DFT results

| formula | symmetry | case | functional | remark | ²⁷Al C$_{Q}$ [MHz] | Voronoi spin population of the atom [electrons] |
|---|---|---|---|---|---|---|
| α-Al2O3 | R-3c | Hf on Al's site next to Hf on Al's site, charge 0, spin 1, about Ci symmetry, nucleus: Al with 6 O at 1.84 to 1.99 Å, 3.27 Å from the atom with the most spin, mean of 2 alike | r²SCAN on HSE06 geometries | the ground state is unsure | -2.84 | 0.005 |
| AlN | - | substitutional K impurity at the Al site (KAl), charge +1, spin 3/2, about C3v symmetry, nucleus: Al with 4 N at 1.88 to 1.90 Å, 3.25 Å from the atom with the most spin, mean of 3 alike | DD-PBE0 on HSE06 geometries | a state with opposed spins is lower; the ground state is unsure | 1.80 | -0.001 |